When the In2Na2SiS6 (010) surface (space group Cc, #9) is calculated with r2SCAN meta-GGA, the ionization energy is 5.23 eV.
We ran r2SCAN+rVV10 on the Na2KSb (111) surface (space group Fm-3m, #225) and found that its ionization energy is 2.17 eV.
When the La3SbO7 (101) surface (space group Cmcm, #63) is calculated with r2SCAN meta-GGA, the ionization energy is 5.88 eV.
We ran r2SCAN+rVV10 on the ScKSe4 (001) surface (space group P4/nbm, #125) and found that its ionization energy is 0.89 eV.
We ran DFT (PBEsol) on the calcite-type GaBO3 (10-14) surface and found that its ionization energy is 7.49 eV.
We ran r2SCAN meta-GGA on the Ag4Sb2O5 (101) surface (space group Pnna, #52) and found that its ionization energy is 5.54 eV.
When the CdHgTeSe (001) surface (space group I212121, #24) is calculated with r2SCAN+rVV10, the ionization energy is 5.70 eV.
When the GaZn2LiS4 (102) surface (space group I-42m, #121) is calculated with r2SCAN+rVV10, the ionization energy is 6.22 eV.